First-principles data

Crystal	Case	Method	Remark	⁶⁹Ga quadrupole coupling constant [MHz]	Voronoi spin population of the atom [electrons]
β-Ga2O3	complex of a C dopant on an O site and a S dopant on an O site, charge +1, spin 1/2, on the O site with 3 Ga at a mean 1.91 Å and the O site with 3 Ga at a mean 1.91 Å, about C1 symmetry, nucleus: Ga with 5 O at 1.92 to 2.09 Å and 1 S at 2.35 Å, 3.32 Å from the atom with the most spin	r2SCAN on HSE06 geometries	this charge is never the stable one	7.33	0.011
Ga1 N1	complex of a Mn dopant on a Ga site and a S dopant on a N site, charge +1, spin 2, about Cs symmetry, nucleus: Ga with 4 N at 1.92 to 1.97 Å, 2.87 Å from the atom with the most spin, mean of 2 alike	r2SCAN on HSE06 geometries	-	-11.6	0.008